Calculated properties

compound	symmetry	system	functional	remark	E_f [eV]
orthorhombic AsCa2MgP	No. 36	neutral vacancy on the phosphorus sublattice, 30-atom supercell, referenced to the pure elements	MACE-MPA-0 (machine-learned potential)	-	3.16
W2V2S5Se3	P3m1	neutral V vacancy (next to 6 S), 36-atom cell, from the pure elements	optB88-vdW	doubtful: it includes the strain energy of another functional's geometry	5.23